DFT results

AM05 run on orthorhombic HfRhAs (Pnma), neutral boron interstitial defect, 24-atom cell, from the pure elements (remark: doubtful: it includes the strain energy of another functional's geometry) finished: defect formation energy = 2.4 eV